At the RPBE//rev-vdW-DF2 level, Cu(hfac)2 adsorbed on Al-terminated θ-CuAl2(001) precovered with 15.9 Al per nm² (1.83 nm² cell, hfac: hexafluoroacetylacetonate) (remark: the same calculation in rev-vdW-DF2 missed its lab check on clean surfaces; it may split as it lands; it binds differently on the clean surface) shows a weakening of adsorption relative to the clean surface (positive if weaker) of 0.94 eV.

According to r²SCAN+rVV10//rev-vdW-DF2, atomic O adsorbed on Ru(10-15) precovered with 5.9 O per nm² (1.69 nm² cell) (remark: the same calculation in rev-vdW-DF2 missed its lab check on clean surfaces; the search may have missed a lower arrangement of the layer; the clean surface's cell may differ in width) has a weakening of adsorption relative to the clean surface (positive if weaker) of 0.87 eV.

At the optB88-vdW//rev-vdW-DF2 level, Si2H6 adsorbed on Si-terminated C54-TiSi2(111) precovered with 10.3 Cl per nm² (1.36 nm² cell) (remark: the same calculation in rev-vdW-DF2 missed its lab check on clean surfaces; the surface itself rearranges; the layer rearranges into a lower form than its reference; an adsorbed state may be short-lived; it may split as it lands; the layer has a lower arrangement that the search missed; may include a further rebuilding of the surface; it binds differently on the clean surface) shows a weakening of adsorption relative to the clean surface (positive if weaker) of 0.11 eV.

At the optB88-vdW//rev-vdW-DF2 level, additional O adatom on Ir(111) already carrying 7.4 O atoms/nm² (periodic surface cell of 1.61 square nanometres) (remark: the same calculation in rev-vdW-DF2 missed its lab check on clean surfaces; the clean surface's cell may differ in width) shows a weakening of adsorption relative to the clean surface (positive if weaker) of 0.73 eV.

At the rev-vdW-DF2 level, RhCl(PF3)2 adsorbed on Rh(111) precovered with 6.4 CH3 per nm² (1.57 nm² cell) (remark: this method missed its lab check on clean surfaces; it may split as it lands) shows a weakening of adsorption relative to the clean surface (positive if weaker) of 0.51 eV.

According to RPBE//rev-vdW-DF2, Ni(iPr-dad)2 adsorbed on Ni/Si-terminated NiSi(111) precovered with 13.0 Si per nm² (1.54 nm² cell, iPr-dad: 1,4-diisopropyl-1,4-diazabutadiene) (remark: the same calculation in rev-vdW-DF2 missed its lab check on clean surfaces; the search may have missed a lower arrangement of the layer; it binds differently on the clean surface) has a weakening of adsorption relative to the clean surface (positive if weaker) of -0.31 eV.

At the rev-vdW-DF2 level, Co(tmeda)Cl2 adsorbed on Co/Si-terminated CoSi(100) precovered with 14.1 Si per nm² (1.56 nm² cell, tmeda: tetramethylethylenediamine) (remark: this method missed its lab check on clean surfaces; the surface itself rearranges; an adsorbed state may be short-lived; it binds differently on the clean surface) shows a weakening of adsorption relative to the clean surface (positive if weaker) of 1.41 eV.

At the rev-vdW-DF2 level, Mo(C6H6) adsorbed on O-precovered Mo(110) with 10.7 O atoms per nm² (periodic surface cell of 1.12 square nanometres) (remark: this method missed its lab check on clean surfaces; the layer has a lower arrangement that the search missed; it binds differently on the clean surface) shows a weakening of adsorption relative to the clean surface (positive if weaker) of 0.66 eV.